| Formula | Case | Method | Remark | ⁶⁷Zn quadrupole coupling C_Q (eQV_zz/h) [MHz] | Quadrupolar asymmetry |
|---|---|---|---|---|---|
| a-InGaZnO₄ model prepared by cooling at 3 K/ps | Zn atom (bonded to 4 O at 1.93 to 2.05 Å), defect-free, melt-quenched sample 3 | r²SCAN | such values missed their lab check; a learned potential made the glass | 28.6 | 0.62 |